DFT results

With v2-sregTM, we obtain for ZrPt7 (space group Fm-3m) (-3% uniaxial strain along [111]) an electronic density of states near the Fermi level (within about 0.2 eV) of 0.958 states/eV per atom.
Calculations on Pd2AgY3Si2Ge (space group Amm2, #38) (under uniaxial strain of +1% in the [100] direction) with OFR2 yield an electronic density of states near the Fermi level (within about 0.2 eV) of 0.561 states/eV per atom.